DFT results

TiMnO4 [P2/c], neutral Ti vacancy, 24-atom cell / LDA (remark: not the ground state) / total magnetic moment per cell: 8 μ_B / largest atomic spin magnetic moment: 2.147 μ_B
RaMn2Bi2 [I4/mmm], neutral Ra vacancy, 25-atom cell / PBEsol / mean density of states in a window of roughly ±0.4 eV centred on EF: 0.475 states/eV per atom / total magnetic moment per cell: 0.000 μ_B / largest atomic spin magnetic moment: 3.836 μ_B
triclinic MoWRh₄ [P1̄, triclinic] / BEEF-vdW (remark: doubtful: it includes the strain energy of another functional's geometry) / E_f: -0.2 eV atom⁻¹
WSnS₄, Al atom occupying a Sn lattice site in a sheet, substituted fraction x = 1/6 / PET-OMat-S (machine-learned potential) / substitution energy E_sub: -1.7 eV
Au2CuAgS8 [P2] / HSE06 / ρ: 5.606 g/cm3 / average nearest-neighbor distance ⟨dNN⟩: 2.166 Å / a-axis length: 7.818 Å / b-axis length: 4.356 Å / cell length c: 7.868 Å / ∠(a, c) of the conventional cell: 114.7 degrees
orthorhombic ScHf₂NiCu₂Al₃ [Amm2, orthorhombic], neutral Sc vacancy, supercell size: 36 atoms, reference: pure elements / HSE06 (remark: doubtful: it includes the strain energy of another functional's geometry) / formation energy: 3.9 eV
orthorhombic La₂Pt₄CuSi₃ [C222, orthorhombic], In atom occupying a Si lattice site (5-fold site), substituted fraction x = 1/9 / SevenNet-0 (machine-learned potential) / substitution energy E_sub: 0.8 eV
monoclinic AsTe₂ [C2/m, monoclinic], Br atom occupying a Te lattice site (3-fold site), substituted fraction x = 1/24 / r2SCAN (remark: doubtful: the cell's symmetry or starting geometry may have kept it from a lower structure) / a-axis length: 15.24 Å / b-axis length: 4.080 Å / cell length c: 6.204 Å
Mg₂Pd₂Ga₃, (001) film, with a thickness of about 12 Å, orientation given in the ordered crystal's own axes / HSE06 / electron work function: 4.0 eV
orthorhombic Y₃GaS₆ [Cmc2₁, orthorhombic], In atom occupying a Ga lattice site, substituted fraction x = 1/4 / HSE06 / a-axis length: 10.68 Å / b-axis length: 13.31 Å / cell length c: 6.480 Å / average nearest-neighbor distance at the 4-coordinate dopant site: 2.449 Å / relative change in mean atomic volume: 0.801 %
orthorhombic Si₁₃C [Imm2, orthorhombic] / HSE06 / E_f: 0.1 eV atom⁻¹
orthorhombic perovskite CaZrO₃, Rh atom occupying a Ca lattice site, substituted fraction x = 1/8 / HISS / calculated highest occupied to lowest unoccupied eigenvalue gap: 4.300 eV / total magnetic moment per cell: 3 μ_B / largest atomic spin magnetic moment: 2.287 μ_B
hexagonal Zr₅Sb₃Se [P6₃/mcm, hexagonal], neutral Se self-interstitial, supercell size: 36 atoms, reference: pure elements / PBEsol / formation energy: 3.1 eV
trigonal YPdTl [P31m, trigonal], Au atom occupying a Tl lattice site, substituted fraction x = 1/9 / r2SCAN / mean density of states in a window of roughly ±0.4 eV centred on EF: 0.593 states/eV per atom
rhombohedral Nb₂CrMo₃ [R3̄m, rhombohedral] / HSE06 / mean density of states in a window of roughly ±0.4 eV centred on EF: 0.698 states/eV per atom / mixing enthalpy with respect to Fd3̄m NbCr₂ and Fd3̄m NbMo₂: 7.303 meV per atom
monoclinic Co₃Ga₂SnGe [C2/c, monoclinic] / SOGGA / mean density of states in a window of roughly ±0.4 eV centred on EF: 0.614 states/eV per atom / spin polarization near EF: -5.20 % / largest atomic spin magnetic moment: 0.474 μ_B